{"formula": "V3Ga2(100) surface", "sg": "P4/mbm", "case": "d_slab = 9.8 Å", "xc": "r2SCAN meta-GGA", "average nearest-neighbor distance [Å]": 2.502, "slab thickness d between the centres of the outermost atoms [Å]": 9.006, "shortest nearest-neighbor distance [Å]": 2.462}